Computed values

[transition-state theory on optB88-vdW//r²SCAN+rVV10 (no better than guessing on published processes)] clean Cu(111) vs. methylated amorphous SiO2 as a proxy for SiOCH, with Si-CH3 and OH densities of 2.8 and 1.4 nm⁻², initial uptake of bis(ethylcyclopentadienyl)ruthenium after the inhibitor (diethylamino)trimethylsilane (100 Pa; a layer with a one-molecule gap in each cell wherever it stays, which leaves SiOCH with none), precursor partial pressure 10 Pa (remark: r2SCAN+rVV10 missed its lab check on sticking probabilities; first steps on ideal surfaces, not a film's selectivity; one patch of a glass that a learned potential made; the limits are for a further step that takes 1 s or no time; the slab may have a lower form; this approach missed its lab check on selectivity; uptake on Cu(111) may be too high; uptake on SiOCH may be too high): lower limit of log10 of the uptake rate on Cu(111) over that on SiOCH (150 °C) = 9.4, lower limit of log10 of the uptake rate on Cu(111) over that on SiOCH (250 °C) = 9.8, lower limit of log10 of the uptake rate on Cu(111) over that on SiOCH (350 °C) = 7.6, upper limit of log10 of the uptake rate on Cu(111) over that on SiOCH (150 °C) = 18.1, upper limit of log10 of the uptake rate on Cu(111) over that on SiOCH (250 °C) = 13.2, upper limit of log10 of the uptake rate on Cu(111) over that on SiOCH (350 °C) = 10.4
[r²SCAN] amorphous InGaZnO4 (a-InGaZnO4), Ga atom (bonded to 4 O; 3.91 Å from the defect) (the higher in shift of 2 such) at an O vacancy (charge 0; the missing O was bonded to 2 Ga and 1 Zn; nearest metals Ga at 1.6 Å, Ga at 1.6 Å, Zn at 2.0 Å, Zn at 3.8 Å and In at 3.8 Å) (remark: not checked against measurements; a learned potential made the glass; with the core hole its sign may differ): initial-state Ga 1s binding-energy shift (relative to its element's mean in the defect-free film) = 0.23 eV, initial-state Ga 1s binding-energy shift (relative to the same atom without the defect) = 0.04 eV
[ωB97M-V/SMD//B3LYP-D4 with no outer waters] [VO(O2)(OH)(H2O)3]⁰(aq), distorted pentagonal bipyramidal, singlet, ligand bound by 2 O; ligand, in any protonation state: peroxide: HOMO energy = -9.235 eV, LUMO energy (may be a diffuse state) = 0.180 eV, continuum solvation energy = -136.9 kJ/mol, dipole moment = 9.40 D
[transition-state theory on r²SCAN+rVV10] bare W(110), reaction [C5H7O2]* + MoCl5 → Cl* + [C5H7O2]MoCl4* at a full inhibitor layer of acetylacetone (enol) (bound by Hacac → C5H7O2* + ½ H2; 2.7 per nm²), 1.48 nm² cell, gas at 10 Pa (remark: not checked against measurements; a lower path may exist; from a constrained structure, not a true saddle; the top may be a constrained point on the way into the layer; with estimated vibrations): Arrhenius activation energy of the reaction from the adsorbed state (400 °C) = 0.78 eV, log10 of the prefactor of the reaction from the adsorbed state in s⁻¹ (400 °C) = 13.6, log10 of the rate constant of the reaction from the adsorbed state in s⁻¹ (400 °C) = 7.7, log10 of the forward rate per site in s⁻¹, ignoring the reverse reaction (400 °C) = 4.1